DFT results

Within harmonic transition-state theory on r²SCAN+rVV10//rev-vdW-DF2, the reaction Ru(tmm)(CO)3* → Ru(tmm)(CO)2* + CO* on Ru(0001) precovered with 7.5 H per nm² (1.59 nm² cell, tmm: trimethylenemethane) (remark: the same calculation in rev-vdW-DF2 missed its lab check on clean surfaces' barriers; an adsorbed state may be short-lived; no saddle, as the path falls straight to the products; may be too fast, as any rise to the separated fragments isn't counted) is found to have a log10 of the forward rate coefficient in s⁻¹ at 200 °C of 12.2, a log10 of the forward rate coefficient in s⁻¹ at 300 °C of 12.3 and a log10 of the forward rate coefficient in s⁻¹ at 400 °C of 12.4.
Within harmonic transition-state theory on rev-vdW-DF2, the reaction Mo(CH2CHCH2)* + H* → Mo* + CH3CHCH2* on Mo(111) (remark: this method missed its lab check on barriers; the saddle is only one stage's, and another may be higher; DFT didn't follow the whole path; the saddle is mainly another motion than the bond's breaking) is found to have a log₁₀(k1/s⁻¹), forward step, per site with θ = 1 for each adsorbed reactant, T = 200 °C of -0.6, a log₁₀(k1/s⁻¹), forward step, per site with θ = 1 for each adsorbed reactant, T = 300 °C of 2.0, a log₁₀(k1/s⁻¹), forward step, per site with θ = 1 for each adsorbed reactant, T = 400 °C of 3.8 and a log10 of the reverse rate constant in s⁻¹ at 300 °C, per site at unit coverages of 7.6.
Within harmonic transition-state theory on rev-vdW-DF2, the reaction Zr(CH3NCH2)(N(CH3)2)* → Zr(N(CH3)2)* + CH3NCH2* on Si-terminated ZrSi2(021) (axes c < a < b) (remark: this method missed its lab check on barriers; the saddle has no imaginary mode on a rigid slab) is found to have a log10 of the forward rate coefficient in s⁻¹ at 200 °C of 1.1, a log10 of the forward rate coefficient in s⁻¹ at 300 °C of 3.2, a log10 of the forward rate coefficient in s⁻¹ at 400 °C of 4.7 and a log10 of the reverse rate constant in s⁻¹ at 300 °C, per site at unit coverages of 4.2.
the reaction SiCl2N(CH3)2* → SiClN(CH3)2* + Cl* on Si-terminated IrSi(011) (axes b < a < c) was studied in harmonic transition-state theory on optB88-vdW//rev-vdW-DF2 (remark: the same calculation in rev-vdW-DF2 missed its lab check on barriers), where its log10 of the forward rate coefficient in s⁻¹ at 200 °C equals 9.3, its log10 of the forward rate coefficient in s⁻¹ at 300 °C equals 9.9, its log10 of the forward rate coefficient in s⁻¹ at 400 °C equals 10.3 and its log10 of the reverse rate constant in s⁻¹ at 300 °C, per site at unit coverages equals 5.4.
Within harmonic transition-state theory on r²SCAN+rVV10//rev-vdW-DF2, splitting of SiHCH3* into co-products CH3* and SiH* on the (111) face of copper (remark: the same calculation in rev-vdW-DF2 missed its lab check on barriers) is found to have a log10 of the forward rate coefficient in s⁻¹ at 200 °C of -0.3, a log10 of the forward rate coefficient in s⁻¹ at 300 °C of 2.0, a log10 of the forward rate coefficient in s⁻¹ at 400 °C of 3.6 and a log10 of the reverse rate constant in s⁻¹ at 300 °C, per site at unit coverages of 8.5.
Within harmonic transition-state theory on optB88-vdW//rev-vdW-DF2, the reaction AlH(CH3)F* → AlHF* + CH3* on Al/Rh-terminated RhAl(110) (remark: the same calculation in rev-vdW-DF2 missed its lab check on barriers) is found to have a log10 of the forward rate coefficient in s⁻¹ at 200 °C of 4.1, a log10 of the forward rate coefficient in s⁻¹ at 300 °C of 5.6, a log10 of the forward rate coefficient in s⁻¹ at 400 °C of 6.6 and a log10 of the reactive sticking coefficient at 300 °C of 0.0.
the NiSi(010) surface step CH3OH(ad) → CH3O(ad) + H(ad) (Ni/Si-terminated, cell edges b < a < c) was studied in harmonic transition-state theory on rev-vdW-DF2 (remark: this method missed its lab check on barriers), where its log10 of the forward rate coefficient in s⁻¹ at 200 °C equals 12.6, its log10 of the forward rate coefficient in s⁻¹ at 300 °C equals 12.7, its log10 of the forward rate coefficient in s⁻¹ at 400 °C equals 12.7, its log10 of the reverse rate constant in s⁻¹ at 300 °C, per site at unit coverages equals 3.5 and its log10 of the reactive sticking coefficient at 300 °C equals 0.0.
Within harmonic transition-state theory on optB88-vdW//rev-vdW-DF2, the surface reaction cyclo[C(CH2CH3)CH2CH2CH2CH2]* → cyclo[C(CH2CH3)CH2CH2CH2CH]* + H* on a CsCl-type RuSi(110) surface terminated by both Ru and Si (remark: the same calculation in rev-vdW-DF2 missed its lab check on barriers) is found to have a log10 of the forward rate coefficient in s⁻¹ at 200 °C of 11.2, a log10 of the forward rate coefficient in s⁻¹ at 300 °C of 11.7, a log10 of the forward rate coefficient in s⁻¹ at 400 °C of 12.1 and a log10 of the reverse rate constant in s⁻¹ at 300 °C, per site at unit coverages of 11.3.
Within harmonic transition-state theory on RPBE//rev-vdW-DF2, CHC(C)OH(a) → CHC(C)O(a) + H(a) on the Rh(211) facet is found to have a log10 of the forward rate coefficient in s⁻¹ at 200 °C of 6.1, a log10 of the forward rate coefficient in s⁻¹ at 300 °C of 7.3, a log10 of the forward rate coefficient in s⁻¹ at 400 °C of 8.1 and a log10 of the reverse rate constant in s⁻¹ at 300 °C, per site at unit coverages of 6.5.
Within harmonic transition-state theory on r²SCAN+rVV10//rev-vdW-DF2, cyclo[CCHCHCHCH]_ads → cyclo[CCCHCHCH]_ads + H_ads at the Al/Sc-terminated Al3Sc(111) surface (remark: the same calculation in rev-vdW-DF2 missed its lab check on barriers) is found to have a log10 of the forward rate coefficient in s⁻¹ at 200 °C of 0.5, a log10 of the forward rate coefficient in s⁻¹ at 300 °C of 2.7, a log10 of the forward rate coefficient in s⁻¹ at 400 °C of 4.2 and a log10 of the reverse rate constant in s⁻¹ at 300 °C, per site at unit coverages of 0.6.
Within harmonic transition-state theory on RPBE//rev-vdW-DF2, dissociation of adsorbed Si3H8 into SiH3SiHSiH3* and H* on Si-terminated t-WSi2(112) (tetragonal) (remark: the reactant is unbound in this method, so this means little) is found to have a log10 of the forward rate coefficient in s⁻¹ at 200 °C of 8.3, a log10 of the forward rate coefficient in s⁻¹ at 300 °C of 8.9 and a log10 of the forward rate coefficient in s⁻¹ at 400 °C of 9.4.
Within harmonic transition-state theory on r²SCAN+rVV10//rev-vdW-DF2, H–Si bond cleavage in adsorbed SiH on Ir(111), leaving H* and Si* (remark: the same calculation in rev-vdW-DF2 missed its lab check on barriers; the saddle is mainly another motion than the bond's breaking) is found to have a log10 of the forward rate coefficient in s⁻¹ at 200 °C of 5.5, a log10 of the forward rate coefficient in s⁻¹ at 300 °C of 6.8, a log10 of the forward rate coefficient in s⁻¹ at 400 °C of 7.8 and a log10 of the reverse rate constant in s⁻¹ at 300 °C, per site at unit coverages of 6.7.